Calculated properties

CaGeSe₂ (R3̄m)
functional: r2SCAN meta-GGA
D_calc: 4.573 g/cm^3
nearest-neighbor distance averaged over all atoms: 2.888 Å
mean separation ⟨d⟩ between selenium and its 6 closest neighbors: 2.908 Å